DFT results

[HSE06 on r²SCAN+rVV10 geometries] freestanding (110)-oriented tetragonal Hf0.5Zr0.5O2 (P42/nmc) thin film with a thickness of 6 cation layers, planes indexed in a 3.6 × 3.6 × 5.2 Å lattice, alternating hafnium and zirconium planes, NH replacing oxygen at 2 site(s) per 26 Å² on each face (remark: not checked against measurements): E(parent bulk) − E(monoclinic P21/c bulk) = 124.8 meV per cation